Simulation summary

Calculations on C12H9ClN2O2Ru (space group P-1, #2) with r2SCAN+rVV10 yield a distance to the next valence band of 0.00 eV. With r2SCAN+rVV10, we obtain for Ba3PN (space group P63/mmc, #194) a distance to the next valence band of 0.15 eV. Calculations on C5H10N2O5 (space group C2/c) with r2SCAN+rVV10 yield a distance to the next valence band of 0.00 eV. With r2SCAN+rVV10, we obtain for Rb4OSe (space group Fddd, #70) a distance to the next valence band of 0.00 eV. Calculations on C19H16ClNO (space group P-1) with r2SCAN+rVV10 yield a distance to the next valence band of 0.21 eV. Calculations on C16H12N6O2 (space group P21/c) with r2SCAN+rVV10 yield a distance to the next valence band of 0.00 eV. Calculations on C8H12O2S (space group P21) with r2SCAN+rVV10 yield a distance to the next valence band of 0.00 eV. Calculations on Ca3LaAs3 (space group P213) with r2SCAN+rVV10 yield a distance to the next valence band of 0.00 eV. Calculations on CsLiPbF6 (space group P312, #149) with DFT-r2SCAN yield a distance to the next valence band of 0.00 eV. Calculations on SmMoO4Cl (space group C2/m, #12) with DFT-r2SCAN yield a distance to the next valence band of 0.21 eV. With r2SCAN+rVV10, we obtain for CaMgP2Se6 (space group R3, #146) a distance to the next valence band of 0.08 eV. With r2SCAN+rVV10, we obtain for Rb2CaCu2Cl6 (space group C2/m, #12) a distance to the next valence band of 0.01 eV.